Simulation summary

In4SnSe8 (P-4), (111) surface by r2SCAN+rVV10 → surface energy γ 0.56 J/m²
stannite Cu2MnSnS4 (I-42m) by r²SCAN → formation enthalpy -0.61 eV per atom
ruthenarsenite (RuAs) by r²SCAN → incompressibility 188 GPa
Sr2GeS4 (Ama2), (100) surface by r²SCAN → surface energy γ 0.50 J/m²
monoclinic InRh2As (No. 14), gap: HSE06, wavelength: 193, period: 100, width: 30, height: 150 by an index that was given by hand (remark: with an index that was given by hand) → wire-grid polarizer extinction ratio at 193 nm 17.6 dB, TM transmittance of the wire-grid polarizer at 193 nm 31 %, thin-film refractive index (n) at λ = 193 nm 1.39, Im(ñ) of the film at 193 nm 2.33
(110)-oriented tetragonal Ga2GeS surface (No. 122) by r²SCAN → surface energy γ 0.65 J/m²
Ag2In2SeS3 (C2) by r²SCAN → shear modulus 15 GPa, modulus of elasticity 40 GPa
tetragonal BaSe3 (No. 113) by r2SCAN+rVV10 → shear modulus 23 GPa, modulus of elasticity 58 GPa